First-principles data

| Crystal | Space group | System | Theory | Remark | ΔE_sub [eV] |
|---|---|---|---|---|---|
| Pt3MnSr2Si4 | C222 | Co_Pt defect (4-fold site), 1/9 substitution | DFT (PBEsol) | doubtful | 1.4 |
| Au2Sb | P6_3/mmc | Si_Sb defect, 1/8 substitution | DFT (PBEsol) | - | 0.2 |
| HgRbSbSe3 | P2_1/c | Au_Hg defect, 1/4 substitution | PET-OMAD-S (machine-learned potential) | - | 0.8 |
| Sn3Sr5 | Fmmm | Si_Sn defect (8-fold site), 1/12 substitution | r2SCAN meta-GGA | - | 1.3 |
| Cu2RhSe4 | P2/m | Br substituting for Se (next to 2 Cu and 2 Rh), 1 in 16 | PET-OMAD-S (machine-learned potential) | - | 0.0 |
| TaSc2MgN4 | P2/m | Mo_Ta defect, 1/4 substitution | r2SCAN meta-GGA | - | 2.1 |
| ZnCu4La2Si3 | C222 | Al_Si defect (4-fold site), 1/9 substitution | MACE-MPA-0 (machine-learned potential) | - | 0.2 |
| Au3Ag | Cmmm | Li substituting for Ag, 1 in 8 | GAM | doubtful: it includes the strain energy of another functional's geometry | -0.4 |
| Al6Co5Ir | C2/m | Cu_Co defect (site 1 of 3), 1/15 substitution | DFT (PBEsol) | - | 1.1 |
| Sn3Au4Ba2Sb | C222 | Ag_Au defect (site 1 of 3), 1/12 substitution | GAM | doubtful: it includes the strain energy of another functional's geometry | 0.5 |
| Mo2NbTi | P4/mmm | Fe_Mo defect, 1/16 substitution | MACE-MPA-0 (machine-learned potential) | - | -0.1 |
| BiNb5 | C2/m | Sn_Bi defect, 1/4 substitution | MACE-MPA-0 (machine-learned potential) | - | -0.8 |